DFT results

According to r2SCAN, trigonal MgAl$_2$SnO$_6$ (magnesium aluminum tin oxide) in P$\bar{3}$m1 (at a pressure of 6 GPa) has a computed E$_g$^dir of 0.756 eV. At the HSE06 level, trigonal MgSnZnSe$_3$ (magnesium tin zinc selenide) in P3m1 (using the CdSnZnSe$_3$ cell parameters) (remark: doubtful) shows a computed E$_g$^dir of 1.057 eV. As measured, unstrained KBr (Fm-3m) has a band gap of 7.6 eV. According to HSE06, rock-salt KBr in Fm$\bar{3}$m (+3% [111] uniaxial strain) has a computed E$_g$^dir of 5.479 eV. According to PBEsol, tetragonal ordered Sn$_{0.2}$Si$_{0.8}$ in I$\bar{4}$m2 (+2% biaxial strain parallel to (001), zero out-of-plane strain) (remark: doubtful: the gap is so narrow that the bands may be crossed or inverted) has a computed E$_g$^dir of 0.118 eV.